Simulation summary

Formula & Space group & Case & Method & Remark & Result \\
\hline
orthorhombic TaNbP2(010) & Pmm2 & 8.3 Å thin film & r²SCAN & - & electron work function 4.7 eV \\
monoclinic Sn2GeSi5 & Cm & neutral vacancy on the tin sublattice (next to 1 Ge, 2 Si and 1 Sn), supercell of 32 atoms & GGA-PBE & - & calculated HOMO-LUMO gap 0.000 eV \\
monoclinic Ga3AsPN & P2_1 & - & r2SCAN+rVV10 & - & me* 0.13 m0 \\
cubic MoNiSi(110) & F-43m & 4.0 Å thin film & GGA-PBE & - & electron work function 4.6 eV \\
MgCdZnO3 & P-3m1 & neutral Mg vacancy, 48-atom cell, from the pure elements & LDA & doubtful: it includes the strain energy of another functional's geometry & formation energy E_f 8.4 eV \\
AlVC2 & R3m & - & PET-MAD-S 1.6+D3(BJ) (machine-learned potential) & without LO-TO splitting & ω_max(Γ) 808 cm^-1 \\
monoclinic Sn2Si3GeN8 & Pm & - & optB86b-vdW & doubtful: it includes the strain energy of another functional's geometry & ΔHf -0.4 eV/atom \\
hexagonal In2GaAlO6 & P-6m2 & - & GGA-PBEsol & - & length of lattice vector a 3.293 Å; unit-cell parameter c 11.98 Å \\
monoclinic SnGe3Si8 & C2 & - & r²SCAN & - & orientationally averaged effective hole mass (harmonic average) 0.172 m0; energy of mixing ΔE_mix (reference states: GeSi2 and SnSi2, both in space group I-4m2) 11.30 meV per atom \\
GdCl3 & P63/m & Sr substituting for Gd, 16.7% Sr & GGA-PBE & doubtful & total magnetization of the cell 35.61 μB; largest local spin magnetic moment μ_spin 6.779 μB \\
half-Heusler TiPtGe & F-43m & (110) surface, 8.4 Å film & GGA-PBEsol & - & mean nearest-neighbor separation 2.500 Å; slab thickness between the outermost nuclei 6.307 Å; separation of the closest pair of atoms 2.472 Å \\
rhombohedral GeSi5C2(11-20) & R3m & 8.2 Å thin film & GGA-PBEsol & - & electronic density of states near the Fermi level (within about 0.2 eV) 0.161 states/eV per atom \\